1. a-InGaZnO4 at a low density of 5.24 g/cm³, O atom (bonded to 2 In and 1 Ga; to 2 In and 2 Ga without the defect; 3.96 Å from the defect) at an O vacancy holding two H (charge +2; as one H on metal and a hydroxyl; the missing O was bonded to 1 In, 1 Ga and 1 Zn; nearest metals Ga at 1.6 Å, Zn at 2.0 Å, Zn at 3.0 Å, In at 3.0 Å and In at 3.6 Å): HSE06 on r²SCAN geometries (remark: such values missed their lab check; a learned potential made the glass) quadrupole coupling C_Q of ¹⁷O -2.67 MHz
2. adsorbate-free Si(100) with buckled Si-Si dimers in a p(2×2) arrangement, S atom (in FS; bonded to F, and to Si of the surface) of reacted SF4 (split into FS (on Si) and 3 × F (on Si)), coverage 0.85 × 10¹⁴ cm⁻²: r²SCAN ΔSCF on r²SCAN+rVV10 geometries (remark: not checked against measurements; other products may be lower) initial-state part of the S 2p3/2 shift (relative to S bonded to 4 F in gaseous SF4) -5.70 eV
3. amorphous In-Ga-Zn oxide (In:Ga:Zn = 2:2:1), O atom (bonded to 2 In, 1 Ga and 1 Zn at 1.94 to 2.24 Å) (the highest in coupling of 3 such), defect-free, quenched sample 1: HSE06 on r²SCAN geometries (remark: such values missed their lab check; a learned potential made the glass) quadrupole coupling C_Q of ¹⁷O 2.88 MHz
4. cubic yttrium sesquioxide, Ni_Y, most favourable atomic arrangement for each defect charge: DFT-HSE06 (remark: not checked against measurements) relaxation volume (charge +1, Fermi level at the valence band top) -19.2 Å³, relaxation volume (charge +1, Fermi level at the conduction band bottom) -14.5 Å³, slope of the formation energy with tensile biaxial strain in the (001) plane (charge +1, Fermi level at the valence band top) 182 meV/%, slope of the formation energy with tensile strain under uniaxial stress along [110] (charge +1, Fermi level at the valence band top, minimum over orientations) 57 meV/%, slope of the formation energy with tensile strain under uniaxial stress along [110] (charge +1, Fermi level at the valence band top, maximum over orientations) 89 meV/%
5. amorphous multicomponent oxide with In, Ga and Zn cations in a mole ratio of 3:1:1, O atom (bonded to 3 In and 1 Zn; 3.01 Å from the defect) at an O vacancy holding two H (charge 0; as two H on metals; the missing O was bonded to 3 In and 1 Ga; nearest metals Ga at 1.8 Å, In at 2.3 Å, In at 2.7 Å, In at 2.7 Å and In at 3.4 Å): DFT-r2SCAN (remark: not checked against measurements; a learned potential made the glass; with the core hole its sign may differ) initial-state O 1s binding-energy shift (relative to its element's mean in the defect-free film) 0.04 eV, initial-state O 1s binding-energy shift (relative to the same atom without the defect) -0.21 eV
6. one K atom on a substrate-free 1T-HfS2 single layer with an isolated S vacancy in the upper atomic plane of S: r²SCAN+rVV10 (remark: this method missed its lab check) energy relative to the free atom (at the transition state for passing through) 2.07 eV, energy relative to bulk K (at the transition state for passing through) 2.99 eV, energy relative to an adatom on the pristine sheet (at the transition state for passing through) 4.87 eV
7. wurtzite AlN with La on 16.7% of the cation sites, with the dopants filling adjacent basal planes in turn, stress-free, Al40La8N48 cell: DFT-r2SCAN (remark: the same calculation in r2SCAN+rVV10 missed its lab check) electromechanical coupling kt² 4.5 %
8. bare Mo(110) surface, N atom (in H6NSi3; bonded to 3 Si, and to Mo of the surface) of reacted trisilylamine (split into H7NSi3 (on Mo) and 2 × H (on Mo)), coverage 0.89 × 10¹⁴ cm⁻²: r²SCAN+rVV10 (remark: other products may be lower) shortest bond length N-Si 1.79 Å, longest bond length N-Si 1.81 Å, bond length N-Mo (to the surface) 2.29 Å, height above the adsorbate-free surface's top heavy atom 2.3 Å